* TiRh5Zn2 in I4/mmm, (100) surface, 9.8 Å film: BEEF-vdW (remark: doubtful: it includes the strain energy of another functional's geometry) surface energy 2.0 J m⁻²
* Ti3SnN in Cmcm, W substituting for Ti (15-fold site), 1 in 18: DFT (PBEsol) density of states within about 0.4 eV of the Fermi energy 0.628 states/eV per atom